Calculated properties

| formula | space group | method | mean Bader atomic volume of actinium [Å³] | mean Bader atomic volume of magnesium [Å³] | mean Bader atomic volume of hydrogen [Å³] |
|---|---|---|---|---|---|
| AcMg2H7 | P41212 | DFT (r2SCAN) | 22.6 | 5.6 | 9.8 |